formula; system; method; ¹⁴N nuclear quadrupole coupling constant [MHz]; spin density integrated over the atom's Voronoi cell [electrons]
hexagonal BN; boron–silicon complex (B_N–Si_B), at the measured lattice, charge 0, spin 1/2, about Cs symmetry, nucleus: N with 3 B at 1.44 to 1.45 Å, 2.92 Å from the atom with the most spin, mean of 2 alike; r2SCAN on HSE06 geometries; -0.05; 0.036